Computed values

We ran r2SCAN on a Cu$_{i}$-C$_{O}$ pair in low quartz (SiO$_{2}$) (overall spin moment 1 μB when the defect charge is 0, 0 μB when it is -1, metastable arrangement when it is -1) (remark: such values missed their lab check) and found that its emission FWHM at 0 K for electron capture in charge state 0 is 0.59 eV and its emission FWHM at 0 K for hole capture in charge state -1 is 0.60 eV.

We ran r2SCAN on HSE06 geometries on Lu on Hf's site next to a vacancy of O in monoclinic HfO2 in P21/c (charge 0, spin 1/2, on the O site with 3 Hf at a mean 2.08 Å, about C1 symmetry, nucleus: O with 2 Hf at 2.02 to 2.04 Å and 1 Lu at 2.21 Å, 3.67 Å from the atom with the most spin) and found that its ¹⁷O quadrupolar coupling constant C$_{Q}$ is 1.20 MHz and its Voronoi spin population of the atom is 0.032 electrons.